Compound & System & Theory & Remark & Result \\
\hline
bare copper(111) & tricarbonyl(trimethylenemethane)ruthenium adsorbed on a full inhibitor layer of 2,2,6,6-tetramethyl-3,5-heptanedione (enol) (bound by Hthd → C11H19O2* + ½ H2; 1.3 per nm²), less one molecule per cell,, 1.48 nm² surface unit cell, gas-phase pressure of 10 Pa & transition-state theory on optB88-vdW//r²SCAN+rVV10 & not checked against measurements; the inhibitors move aside, over an unknown barrier; with estimated vibrations & log10 of the equilibrium site occupancy (fraction of sites) by the intact molecule at 250 °C, neglecting reactions -6.7 \\
amorphous HfO2 with 6.7 OH/nm² & reaction [C6H6N]* + Hf(OiPr)4 → OiPr* + [C6H6N]Hf(OiPr)3 (Hf(OiPr)4 = tetraisopropoxohafnium) at a full inhibitor layer of aniline (bound by aniline + OH* → C6H6N* + H2O; 4.2 per nm²), less one molecule per cell,, 1.19 nm² supercell & optB88-vdW//r²SCAN+rVV10 & not checked against measurements; from a constrained structure, not a true saddle; one patch of a glass that a learned potential made & transition-state level, with the zero of energy at the separated reactants -0.79 eV \\
bare iridium(111) & reaction MoO2Cl2 → MoO2Cl* + Cl* at a full inhibitor layer of aniline (bound by aniline → aniline*; 1.3 per nm²), less one molecule per cell,, 1.59 nm² supercell & optB88-vdW//r²SCAN+rVV10 & not checked against measurements; an unconfirmed saddle & transition-state level, with the zero of energy at the separated reactants -1.62 eV; activation barrier relative to the adsorbed state 0.47 eV; ETS(inhibited) − ETS(uninhibited), each at its best site 0.19 eV \\
bare ruthenium(10-10) & reaction Hf(NMe2)4 → C8H23HfN4* + H* (by C-H scission; Hf(NMe2)4 = tetrakis(dimethylamido)hafnium) at a full inhibitor layer of aniline (bound by aniline → C6H6N* + ½ H2; 3.3 per nm²), 0.92 nm² supercell & optB88-vdW//r²SCAN+rVV10 & not checked against measurements; an unconfirmed saddle; its electronic state is in doubt; r2SCAN+rVV10's magnetism here may be an artefact; the inhibitors move aside, over an unknown barrier & transition-state level, with the zero of energy at the separated reactants 0.72 eV; ETS(inhibited) − ETS(uninhibited), each at its best site 4.53 eV \\
a-MoO3 surface (4.1 OH nm⁻²) representing the native oxide of molybdenum & reaction Mo(MeCp)(CO)2(NO) → Mo(MeCp)(CO)(NO)* + CO (Mo(MeCp)(CO)2(NO) = dicarbonyl(methylcyclopentadienyl)(nitrosyl)molybdenum), 1.46 nm² supercell & optB88-vdW//r²SCAN+rVV10 & r2SCAN+rVV10 missed its lab check on barriers; from a constrained structure, not a true saddle; one patch of a glass that a learned potential made & activation barrier relative to the adsorbed state 0.50 eV; transition-state level, with the zero of energy at the separated reactants -0.78 eV \\
Co(0001) precovered with one monolayer of H in threefold fcc hollows & tricarbonyl(trimethylenemethane)ruthenium adsorbed, 0.84 nm² surface unit cell, gas-phase pressure of 10 Pa & transition-state theory on optB88-vdW//r²SCAN+rVV10 & not checked against measurements; another reaction may be faster & log10 of the equilibrium site occupancy (fraction of sites) by the intact molecule at 250 °C, neglecting reactions -8.0 \\
bare tungsten(110) & TaCl5 adsorbed on a full inhibitor layer of butanethiol (bound by BuSH → C4H9S* + ½ H2; 6.1 per nm²), less one molecule per cell,, 1.48 nm² supercell & r²SCAN+rVV10 & not checked against measurements; it binds more strongly between the inhibitors; the adsorbed precursor is ionized, so this holds only at about one per cell; the reference layer relaxed to a lower form & adsorption energy for molecular (undissociated) adsorption, negative if favourable -1.00 eV \\
amorphous SiO2 with 4.1 OH/nm² & reaction O-H* + Ta(NtBu)(NMe2)3 → O-Ta(NtBu)(NMe2)2* + HNMe2 (Ta(NtBu)(NMe2)3 = (tert-butylimido)tris(dimethylamido)tantalum) at a full inhibitor layer of (dimethylamino)trimethylsilane (bound by SiMe3(NMe2) + H* → SiC3H9* + C2H7N; 2.8 per nm²), less one molecule per cell,, 1.45 nm² surface unit cell, gas-phase pressure of 10 Pa & transition-state theory on rev-vdW-DF2//r²SCAN+rVV10 & not checked against measurements; includes a rearrangement of the surface; one patch of a glass that a learned potential made; the slab has a lower form; with estimated vibrations & lg(r_net / s⁻¹) per site, competing pathways excluded, T = 150 °C 3.2; lg(r_net / s⁻¹) per site, competing pathways excluded, T = 250 °C 1.9; lg(r_net / s⁻¹) per site, competing pathways excluded, T = 350 °C 1.0 \\
Si(100)-(2×1) surface with one OH and one H per dimer and all OH groups aligned on one side of the row & reaction Si-H* + Ru(tmm)(CO)3 → Si-Ru(CO)3(tmm·H)* (Ru(tmm)(CO)3 = tricarbonyl(trimethylenemethane)ruthenium) at a full inhibitor layer of (dimethylamino)trimethylsilane (bound by SiMe3(NMe2) + H* → SiC3H9* + C2H7N; 3.4 per nm²), 1.18 nm² surface unit cell, gas-phase pressure of 10 Pa & transition-state theory on optB88-vdW//r²SCAN+rVV10 & not checked against measurements; a surface atom is drawn up, over an unknown barrier; an electron may have moved between the precursor and the surface; from a constrained structure, not a true saddle; its electronic state is in doubt; other bonds change too; with estimated vibrations & log10 of the rate constant from the adsorbed state in s⁻¹ at 250 °C -44.4 \\
clean (100)-oriented TiN surface & reaction [C5H7O2]* + Ru(cymene)(chd) → [C5H7O2]Ru(cymene)* + chd (Ru(cymene)(chd) = (1,3-cyclohexadiene)(p-cymene)ruthenium) at a full inhibitor layer of acetylacetone (enol) (bound by Hacac → C5H7O2* + ½ H2; 3.4 per nm²), 1.78 nm² surface unit cell, gas-phase pressure of 10 Pa & transition-state theory on rev-vdW-DF2//r²SCAN+rVV10 & not checked against measurements; from a constrained structure, not a true saddle; its electronic state is in doubt; the final products' energy is unknown; with estimated vibrations & lg(r_net / s⁻¹) per site, competing pathways excluded, T = 150 °C -62.0; lg(r_net / s⁻¹) per site, competing pathways excluded, T = 250 °C -50.7; lg(r_net / s⁻¹) per site, competing pathways excluded, T = 350 °C -42.9 \\
amorphous Al2O3 bearing 7.2 fluorine atoms per square nanometer & reaction F* + MoCl5 → Cl* + MoFCl4 at a full inhibitor layer of aniline (bound by aniline → aniline*; 0.9 per nm²), 1.11 nm² supercell & r²SCAN+rVV10 & not checked against measurements; from a constrained structure, not a true saddle; one patch of a glass that a learned potential made; the products lie above the transition state; the slab has a lower form & transition-state level, with the zero of energy at the separated reactants -0.44 eV; ETS(inhibited) − ETS(uninhibited), each at its best site 0.11 eV \\
hydroxylated monoclinic ZrO2(-111), with 4.5 bridging OH per nm², carrying the product of O-H* + Ru(EtCp)(NC4H4) → O-Ru(EtCp)* + pyrrole & reaction Ru(EtCp)* + H2 → RuH* + EtCpH, 1.33 nm² cell & HSE06-D3(BJ)//r²SCAN+rVV10 & not checked against measurements; the precursor's own reaction is doubtful & reaction energy between isolated reactants and isolated products 3.08 eV \\
bare Cu(111) versus α-cristobalite SiO2(101) with 4.9 OCH3 per nm² & initial uptake of HfCl4 with no inhibitor, precursor gas at 10 Pa & transition-state theory on rev-vdW-DF2//r²SCAN+rVV10 (no better than guessing on published processes) & this method missed its lab check on sticking probabilities; first steps on ideal surfaces, not a film's selectivity; the limits are for a further step that takes 1 s or no time; this approach missed its lab check on selectivity; uptake on methoxylated cristobalite may be too high & lower limit of log10 of the uptake rate on Cu(111) over that on methoxylated cristobalite (150 °C) 4.8; lower limit of log10 of the uptake rate on Cu(111) over that on methoxylated cristobalite (250 °C) 1.9; lower limit of log10 of the uptake rate on Cu(111) over that on methoxylated cristobalite (350 °C) 0.0; upper limit of log10 of the uptake rate on Cu(111) over that on methoxylated cristobalite (150 °C) 28.5; upper limit of log10 of the uptake rate on Cu(111) over that on methoxylated cristobalite (250 °C) 26.6; upper limit of log10 of the uptake rate on Cu(111) over that on methoxylated cristobalite (350 °C) 25.3 \\
bare platinum(111) & reaction MoO2(acac)2 → C10H13MoO6* + H* (by C-H scission; MoO2(acac)2 = bis(acetylacetonato)dioxomolybdenum), 1.67 nm² supercell & RPBE//r²SCAN+rVV10 & r2SCAN+rVV10 missed its lab check on barriers; its electronic state is in doubt & activation barrier relative to the adsorbed state 0.08 eV; transition-state level, with the zero of energy at the separated reactants 2.00 eV \\
model ruthenium native oxide, disordered RuO2 on Ru(0001), OH density 3.8 per nm² & reaction O-H* + Ti(NMe2)4 → O-Ti(NMe2)3* + HNMe2 (Ti(NMe2)4 = tetrakis(dimethylamido)titanium), 1.57 nm² supercell & r²SCAN+rVV10 & not checked against measurements; its electronic state is in doubt; one patch of a glass that a learned potential made & reaction energy between isolated reactants and isolated products -2.55 eV; desorption energy of the gaseous by-product 1.17 eV \\
bare molybdenum(110) & reaction [C6H6N]* + Si(OH)(OtBu)3 → OH* + [C6H6N]Si(OtBu)3* (Si(OH)(OtBu)3 = tris(tert-butoxy)(hydroxy)silane) at a full inhibitor layer of aniline (bound by aniline → C6H6N* + ½ H2; 2.6 per nm²), 1.54 nm² supercell & rev-vdW-DF2//r²SCAN+rVV10 & not checked against measurements & transition-state level, with the zero of energy at the separated reactants 1.71 eV; activation barrier relative to the adsorbed state 2.56 eV; E(adsorbed products) − E(separated reactants) 0.27 eV \\
amorphous WO3 with 4.1 OH/nm² (model of the native oxide on W) & reaction O-H* + Ru(PhEt)(Et-chd) → O-Ru(PhEt)(Et-chd·H)* (Ru(PhEt)(Et-chd) = (1-ethyl-1,4-cyclohexadiene)(ethylbenzene)ruthenium), 1.46 nm² surface unit cell, gas-phase pressure of 10 Pa & transition-state theory on rev-vdW-DF2//r²SCAN+rVV10 & this method missed its lab check on sticking probabilities; a higher saddle may lie on the way; a lower path may exist; an electron probably moves on adsorption; an upper limit; crowded by its periodic images; one patch of a glass that a learned potential made; the adsorbed molecule is an ion; with estimated vibrations & log10 of the rate constant from the adsorbed state in s⁻¹ at 250 °C 0.2 \\
uncovered cubic TaN(100) in a distorted form & reaction SiMe3(NMe2) → SiMe3* + NMe2* (SiMe3(NMe2) = (dimethylamino)trimethylsilane), 1.54 nm² supercell & rev-vdW-DF2//r²SCAN+rVV10 & not checked against measurements; a structure isn't fully relaxed; its electronic state is in doubt; the ideal slab's distortion is peculiar to this cell & E(adsorbed products) − E(separated reactants) -1.13 eV \\
Cu2O(100) with 5.6 bridging OH/nm² (model of native copper oxide) & reaction Ru(cymene)(chd) → C16H21Ru* + H* (by C-H scission, and then H2O leaves to the gas, taking the surface's OH with it; Ru(cymene)(chd) = (1,3-cyclohexadiene)(p-cymene)ruthenium), 1.43 nm² supercell & r²SCAN+rVV10 & - & d(H–O) of the new bond in the product 1.01 Å; d(C–Cu) of the new bond in the product 1.89 Å \\
amorphous Si3N4 surface with 4.3 NH2 nm⁻² and 4.3 NH nm⁻² & reaction N-H* + Y(MeCp)3 → N-Y(MeCp)2* + MeCpH (Y(MeCp)3 = tris(methylcyclopentadienyl)yttrium), 1.16 nm² surface unit cell, gas-phase pressure of 10 Pa & transition-state theory on rev-vdW-DF2//r²SCAN+rVV10 & this method missed its lab check on sticking probabilities; its edge-sharing tetrahedra may be unusually reactive; one patch of a glass that a learned potential made; the reference surface relaxed to a lower form; the slab has a lower form & lg(r_net / s⁻¹) per site, competing pathways excluded, T = 150 °C 0.0; lg(r_net / s⁻¹) per site, competing pathways excluded, T = 250 °C -0.5; lg(r_net / s⁻¹) per site, competing pathways excluded, T = 350 °C -0.8; lg(r_net / s⁻¹) per site, competing pathways excluded, T = 450 °C -1.0 \\
clean (010) surface of orthorhombic NiSi (Pnma, b < a and b < c) & reaction MoCl5 → MoCl4* + Cl* at a full inhibitor layer of butanethiol (bound by BuSH → C4H9S* + H*; 4.4 per nm²), less one molecule per cell,, 1.13 nm² supercell & rev-vdW-DF2//r²SCAN+rVV10 & not checked against measurements; an unconfirmed saddle; the reference layer relaxed to a lower form; the slab has a lower form & transition-state level, with the zero of energy at the separated reactants -1.38 eV; activation barrier relative to the adsorbed state 0.19 eV \\
bare Ru(0001) surface relative to amorphous HfO2 with 6.7 OH nm⁻² & initial uptake of tricarbonyl(2,3-dimethylbutadiene)ruthenium with no inhibitor, precursor gas at 10 Pa & transition-state theory on r²SCAN+rVV10 (no better than guessing on published processes) & this method missed its lab check on sticking probabilities; first steps on ideal surfaces, not a film's selectivity; one patch of a glass that a learned potential made; this approach missed its lab check on selectivity; uptake on HfO2 may be too low; uptake on Ru(0001) may be too high & log10(R_Ru(0001)/R_HfO2) for uptake at 150 °C 14.6; log10(R_Ru(0001)/R_HfO2) for uptake at 250 °C 12.8; log10(R_Ru(0001)/R_HfO2) for uptake at 350 °C 11.6 \\
Co native oxide surface model: wurtzite CoO(0001), 5.7 OH/nm², all bridging & inhibitor layer of trimethoxy(propyl)silane (bound by Si(nPr)(OMe)3 + H* → SiC5H13O2* + CH4O), surface cell area 1.40 nm², 0.7 molecules nm⁻² & r²SCAN+rVV10 & - & A_vdW/A_surface, with A_vdW the area covered by the molecules' van der Waals spheres 0.35; widest opening diameter 7.2 Å; mean molecular height above the surface, measured to the topmost atom 3.5 Å \\
amorphous InGaZnO4 with 6.9 OH per nm² & reaction O-H* + Ru(dmbd)(CO)3 → O-Ru(CO)3(dmbd·H)* (Ru(dmbd)(CO)3 = tricarbonyl(2,3-dimethylbutadiene)ruthenium), 1.16 nm² cell, gas at 10 Pa & transition-state theory on optB88-vdW//r²SCAN+rVV10 & r2SCAN+rVV10 missed its lab check on sticking probabilities; a lower path may exist; one patch of a glass that a learned potential made; the slab has a lower form; with estimated vibrations & log10 of the rate constant from the adsorbed state in s⁻¹ at 250 °C -4.1 \\
Ge(100) (2×1) reconstructed surface with every dimer atom capped by one H & reaction Ge-H* + MoCl5 → Ge-MoCl4* + HCl, 1.28 nm² surface unit cell, gas-phase pressure of 10 Pa & transition-state theory on r²SCAN+rVV10 & not checked against measurements & kB T² d ln k_des/dT for the gaseous product at 250 °C 0.17 eV; log10 of the product desorption prefactor in s⁻¹ (250 °C) 14.5; lg(k_des/s⁻¹) for gaseous product desorption, T = 250 °C 12.9 \\
Si0.5Ge0.5(100), with OH on each dimer's Si and H on its Ge, on alternate sides of the row & reaction Ge-H* + Ru(tmm)(CO)3 → Ge-Ru(CO)3(tmm·H)* (Ru(tmm)(CO)3 = tricarbonyl(trimethylenemethane)ruthenium) at a full inhibitor layer of (dimethylamino)trimethylsilane (bound by SiMe3(NMe2) + H* → SiC3H9* + C2H7N; 3.3 per nm²), less one molecule per cell,, 1.22 nm² cell & rev-vdW-DF2//r²SCAN+rVV10 & not checked against measurements; from a constrained structure, not a true saddle; one random arrangement of the alloy & transition-state level, with the zero of energy at the separated reactants 0.97 eV; activation barrier relative to the adsorbed state 1.43 eV; ETS(inhibited) − ETS(uninhibited), each at its best site -0.06 eV \\